According to MS2, trigonal Al<sub>3</sub>As<sub>3</sub>GaSb (No. 156) (biaxial ε<sub>∥</sub> = +2.4%, (0001) plane) has a strain energy E<sub>s</sub> of 13.05 meV atom⁻¹ and an average in-plane normal stress (+ tensile, − compressive) of 3.464 GPa.
According to TASK, monoclinic Bi<sub>2</sub>FGaO<sub>4</sub> (No. 12) has a harmonic average of the effective mass of holes over crystal directions of 1.098 m₀.
According to hybrid DFT (HSE06), trigonal CF<sub>2</sub>N<sub>2</sub>Sr<sub>2</sub> (No. 164) (+1% [1-100] uniaxial strain) has a cell length a of 4.071 Å, a unit-cell parameter c of 8.337 Å, a crystal density of 3.537 g/cm³, an avg. NN distance r<sub>NN</sub> of 1.956 Å, a minimum first-shell distance around Sr of 2.504 Å and a longest Sr–X distance (X = first-shell neighbor) of 2.661 Å.
According to AM05, orthorhombic Hf<sub>2</sub>MoSi<sub>6</sub> (No. 21) has an enthalpy of formation of -0.6 eV atom⁻¹.
According to PET-OMat-S (machine-learned potential), orthorhombic B<sub>8</sub>CaNb<sub>2</sub>Sr (No. 71) has a Hill-averaged shear modulus G<sub>H</sub> of 163.1 GPa, a polycrystalline Young's modulus (Hill) of 375.8 GPa, a ν<sub>H</sub> of 0.152, a v<sub>L</sub> (polycrystal) of 8.857 km/s, a polycrystalline transverse sound velocity of 5.675 km/s and a θ<sub>D</sub>^el of 836.4 K.
At the DFT (PBEsol) level, monoclinic BiIn<sub>2</sub>SbSe<sub>4</sub> (No. 10) (biaxial ε<sub>∥</sub> = +1.6%, (001) plane) shows a calculated E<sub>gap</sub> of 0.0 eV.
According to DFT (r2SCAN), rhombohedral LaNiPtSn (No. 160) has an enthalpy of formation of -0.7 eV atom⁻¹.
According to HISS+SOC, tetragonal AsAu<sub>4</sub>CuGa (No. 123) (remark: doubtful: it relaxed to a cell whose proportions differ from the given one's by over 8%) has an average volume per atom of 17 Å3/atom.
At the WC level, ordered Rb0.75K0.25I (Cmmm) shows a calculated lowest direct bandgap of 3.986 eV.
At the DFT (r2SCAN) level, FeMg2 (Cmcm) shows an enthalpy of formation of 0.2 eV atom⁻¹.
At the HSE06+D3(BJ) level, Hf2Zr2Se7Te (Pm) (remark: doubtful: it includes the strain energy of another functional's geometry) shows an enthalpy of formation of -1.5 eV atom⁻¹.
According to r2SCAN+D3(BJ), monoclinic AsSe<sub>2</sub> (No. 4) has a mean radius of the first coordination shell around the selenium site of 2.397 Å.
At the hybrid DFT (HSE06) level, tetragonal PbSe<sub>5</sub>Sn<sub>4</sub> (No. 87) (2 GPa) shows an average volume per atom of 27 Å3/atom.
According to DFT (r2SCAN), rhombohedral Ge<sub>7</sub>S<sub>5</sub>SeTe (No. 160) (remark: doubtful: it relaxed to a cell whose proportions differ from the given one's by over 8%) has an electron band mass of 0.27 m₀.
According to DFT (r2SCAN), hexagonal AlIrTa (No. 189) has an electronic density of states near the Fermi level (within about 0.2 eV) of 0.363 states/eV per atom.
At the r2SCAN0 level, rhombohedral AlInO<sub>3</sub> (No. 160) shows a calculated lowest direct bandgap of 5.298 eV.
At the PET-OMAD-S (machine-learned potential) level, tetragonal GeIn<sub>2</sub>MgN<sub>4</sub> (No. 121) (biaxial ε<sub>∥</sub> = -1.5%, (100) plane) shows a strain energy E<sub>s</sub> of 3.470 meV atom⁻¹ and an average in-plane normal stress (+ tensile, − compressive) of -2.766 GPa.
According to DFT (r2SCAN), tetragonal AgClSSr (No. 129) (+2.4% [001] uniaxial strain, lateral dimensions fixed) has an avg. NN distance r<sub>NN</sub> of 2.813 Å, a minimum first-shell distance around S of 2.717 Å and a longest S–X distance (X = first-shell neighbor) of 2.717 Å.
At the hybrid DFT (HSE06) level, tetragonal As<sub>4</sub>Be<sub>2</sub>GeSn (No. 82) (biaxial ε<sub>∥</sub> = +2%, (001) plane) (remark: without LO-TO splitting) shows a top zone-centre optical mode of 532 cm-1.
At the PBEsol+D3 level, orthorhombic CdHg<sub>2</sub>SeTe<sub>3</sub>Zn (No. 25) shows an average volume per atom of 31 Å3/atom.
According to MACE-MPA-0 (machine-learned potential), tetragonal HfTi<sub>3</sub>Zn<sub>4</sub> (No. 123) has a bulk modulus K of 104 GPa.
According to DFT (PBEsol), hexagonal AsHfNbP (No. 186) (remark: without LO-TO splitting) has a top zone-centre optical mode of 414 cm-1.
At the RPA@r2SCAN level, cubic GaLiPtTi (No. 216) shows an enthalpy of formation of -0.8 eV atom⁻¹.
At the DFT (r2SCAN) level, tetragonal BeCu<sub>2</sub>SiTe<sub>4</sub> (No. 82) shows an enthalpy of formation of -0.2 eV atom⁻¹.